DFT results

We ran BEEF-vdW + harmonic transition-state theory on rescaled rev-vdW-DF2 geometries and vibrations on H migration toward the interior of rhodium at its stepped (211) surface (most weakly bound H of a 15.5 atoms/nm² adlayer (11 per cell), others left on the surface, from its most stable surface site to the most stable site up to 2.15 Å deep, no tunneling) (remark: not checked against measurements) and found that its log₁₀(k/s⁻¹) at 200 °C is 5.8, its log₁₀(k/s⁻¹) at 300 °C is 7.1 and its log₁₀(k/s⁻¹) at 400 °C is 8.0.